Simulation summary

Within rev-vdW-DF2, Ru(Me-amd)2(CO)2 adsorbed on Ru(0001) precovered with 10.1 H per nm² (1.59 nm² cell, Me-amd: N,N'-dimethylacetamidinate) (remark: this method missed its lab check on clean surfaces; the search may have missed a lower arrangement of the layer) is found to have an adsorption energy ΔE_ads (exothermic negative) of -2.98 eV and a weakening of adsorption relative to the clean surface (positive if weaker) of 0.65 eV.
Within rev-vdW-DF2, Si2H6 on the (111) surface of molybdenum (remark: this method missed its lab check; some starts fell apart, so it may be short-lived) is found to have an adsorption energy ΔE_ads (exothermic negative) of -2.02 eV and a formation energy with SiH4(g) and H2(g) as reference states of -1.91 eV.
Within optB88-vdW//rev-vdW-DF2, surface-bound C2H6 on (210)-oriented HfSi (silicon termination, axial lengths b < c < a) (remark: the same calculation in rev-vdW-DF2 missed its lab check) is found to have an adsorption energy ΔE_ads (exothermic negative) of -0.45 eV and a formation energy with CH4(g) and H2(g) as reference states of 0.26 eV.
Within r2SCAN+rVV10, N2O at the θ-TaN(0001) surface, fully NH-terminated on the next N sites (undissociated, 1.12 molecules/nm²) (remark: not checked against measurements; an idealized termination; at best metastable, as a reacted form is lower in r2SCAN+rVV10) is found to have an adsorbate binding energy E_b (more negative = stronger binding) of -0.19 eV.
Within ωB97M-V//r2SCAN+rVV10, HfCl4 adsorbed on Cl-terminated Ge(111), with one Cl on each top Ge atom (undissociated, 0.80 molecules/nm²) (remark: not checked against measurements) is found to have an adsorbate binding energy E_b (more negative = stronger binding) of -0.37 eV.
HF* on Si-terminated NiSi2(111) was studied in r2SCAN+rVV10//rev-vdW-DF2 (remark: the same calculation in rev-vdW-DF2 missed its lab check), where its adsorption energy ΔE_ads (exothermic negative) equals -0.20 eV.
Within RPBE-D3//r2SCAN+rVV10, Pt(MeCp)Me3 adsorbed on hydroxylated α-Al2O3(0001), with 15.3 bridging OH per nm² (coverage 0.73 per nm², intact) (remark: not checked against measurements) is found to have an adsorbate binding energy E_b (more negative = stronger binding) of -0.84 eV.
Within HSE06-D3//r2SCAN+rVV10, InMe3 adsorbed on hydroxylated monoclinic HfO2(-111), with 2.3 terminal OH and 2.3 bridging OH per nm² (undissociated, 0.76 molecules/nm²) (remark: not checked against measurements) is found to have an adsorbate binding energy E_b (more negative = stronger binding) of -1.41 eV.
Within rev-vdW-DF2, adsorbed SiBr2I2 on the Si termination of C49-TiSi2(021) (indexed with a < c < b) (remark: this method missed its lab check; some starts fell apart, so it may be short-lived) is found to have an adsorption energy ΔE_ads (exothermic negative) of -0.57 eV and a ΔE_f [HBr(g)/SiH4(g)/HI(g)/H2(g) reference] of -3.38 eV.
Within ωB97M-V//r2SCAN+rVV10, AlHMe2 adsorbed on bare Si(100), with buckled dimers (p(2×2)) (coverage 0.85 per nm², intact) (remark: the same calculation in r2SCAN+rVV10 missed its lab check; counts from the monomer, though the vapour can be largely dimers; at best metastable, as a reacted form is lower in r2SCAN+rVV10) is found to have an adsorbate binding energy E_b (more negative = stronger binding) of -1.35 eV.
SiCl4 on am-SiO2 with a surface OH concentration of 4.1×10¹⁴ cm⁻² (undissociated, 0.69 molecules/nm²) was studied in HSE06-D3//r2SCAN+rVV10 (remark: the same calculation in r2SCAN+rVV10 missed its lab check; one small patch, and a learned potential made the glass; the surface is metastable, as it has a lower form), where its adsorbate binding energy E_b (more negative = stronger binding) equals -0.78 eV.
Within ωB97M-V//r2SCAN+rVV10, BuNH2 adsorbed on bare Cu2O(111) (undissociated, 0.81 molecules/nm²) is found to have an adsorbate binding energy E_b (more negative = stronger binding) of -2.22 eV.
the BCl3 adsorption complex on clean Co(0001) (undissociated, 1.19 molecules/nm²) was studied in r2SCAN+rVV10 (remark: this method missed its lab check; at best metastable, as a reacted form is lower in r2SCAN+rVV10), where its adsorbate binding energy E_b (more negative = stronger binding) equals -1.45 eV.
Within RPBE-D3//r2SCAN+rVV10, H2S adsorbed on 4H-SiC(000-1), with one H on each top C atom (coverage 1.02 per nm², intact) (remark: not checked against measurements) is found to have an adsorbate binding energy E_b (more negative = stronger binding) of -0.20 eV.
Within RPA@PBEsol//r2SCAN+rVV10, NH3 adsorbed on hydroxylated anatase TiO2(001), with 4.7 terminal OH per nm² (coverage 0.78 per nm², intact) (remark: not checked against measurements; the real surface's reconstruction is left out; at best metastable, as a reacted form is lower in r2SCAN+rVV10) is found to have an adsorbate binding energy E_b (more negative = stronger binding) of -0.76 eV.
Rh(CH2CHCH2)3 on the (211) surface of rhodium was studied in r2SCAN+rVV10//rev-vdW-DF2 (remark: the same calculation in rev-vdW-DF2 missed its lab check; some starts fell apart, so it may be short-lived; the slab's lower magnetic state isn't used), where its adsorption energy ΔE_ads (exothermic negative) equals -4.99 eV and its formation energy referenced to solid Rh and gas-phase CH4 and H2 equals 6.50 eV.